According to r²SCAN+D3(BJ), H3Se2 (P1) (remark: without LO-TO splitting) has a highest-frequency Γ mode without LO–TO splitting of 2406 1/cm. According to DFT-r2SCAN, Na9NTe3 (Pm-3m) has an E_form of -0.71 eV/atom. At the PET-OMAD-S (machine-learned potential) level, PtRh2Lu3 (P4/mmm) shows a wavenumber of the lowest-lying optical phonon at the Brillouin zone centre (negative if imaginary) of 50.83 1/cm. At the DFT-r2SCAN level, Ag4Cd2SnGeS8 (Pm) shows a min. Ag–1NN distance of 2.511 Å and a maximum first-shell bond length around silver of 2.576 Å.